Computed values

With harmonic transition-state theory on optB88-vdW//rev-vdW-DF2, we obtain for the elementary step Ir(MeNC(Me)NMe)(CO)₂* → Ir(CH₃NC(CH₃)NCH₂)(CO)₂* + H* on an B-precovered (23.6 nm⁻²) Ir(111) slab (1.61 nm² cell, Me-amd: N,N'-dimethylacetamidinate) (remark: the same calculation in rev-vdW-DF2 missed its lab check on clean surfaces' barriers; the surface itself rearranges; the layer rearranges into a higher form than its reference, and a lower one may exist; the search may have missed a lower arrangement of the layer; the barrier may be too low, as DFT didn't follow the whole path) a base-10 logarithm of the forward reaction rate constant in s⁻¹ at 200 °C of 3.4, a base-10 logarithm of the forward reaction rate constant in s⁻¹ at 300 °C of 4.8, a base-10 logarithm of the forward reaction rate constant in s⁻¹ at 400 °C of 5.9, a lg(k_rev/s⁻¹) at 300 °C, site-normalised, unit coverages of -13.4 and a log10 of the reactive uptake coefficient per gas-surface collision at T = 300 °C of 0.0.
Calculations on the reaction Rh(CH2CHCH2)(CO)2* + O* → Rh(CO)2* + CH2CHCH2O* on Rh(111) precovered with 7.9 O per nm² (1.01 nm² cell) with harmonic transition-state theory on optB88-vdW//rev-vdW-DF2 (remark: the same calculation in rev-vdW-DF2 missed its lab check on clean surfaces' barriers; the layer rearranges into a higher form than its reference, and a lower one may exist; the barrier may be too high, as the path starts above the reactants' lowest state; the search may have missed a lower arrangement of the layer; the barrier may be too low, as DFT didn't follow the whole path; DFT didn't follow the whole path; may be too fast, as any rise to the separated fragments isn't counted) yield a log10(kf/s⁻¹) at 200 °C, per site at unit coverages of -8.2, a log10(kf/s⁻¹) at 300 °C, per site at unit coverages of -4.2 and a log10(kf/s⁻¹) at 400 °C, per site at unit coverages of -1.4.
With harmonic transition-state theory on r2SCAN+rVV10//rev-vdW-DF2, we obtain for the dissociation of adsorbed N₂H₄ into 2 adsorbed NH₂ on Ru(101̄5) with 5.9 preadsorbed C₂H₅ per nm² (lateral cell area: 1.35 nm²) (remark: the same calculation in rev-vdW-DF2 missed its lab check on clean surfaces' barriers; the layer has a lower arrangement that the search missed; the layer rearranges into a higher form than its reference, and a lower one may exist; the search may have missed a lower arrangement of the layer) a base-10 logarithm of the forward reaction rate constant in s⁻¹ at 200 °C of 4.2, a base-10 logarithm of the forward reaction rate constant in s⁻¹ at 300 °C of 5.7, a base-10 logarithm of the forward reaction rate constant in s⁻¹ at 400 °C of 6.7 and a lg(k_rev/s⁻¹) at 300 °C, site-normalised, unit coverages of -14.7.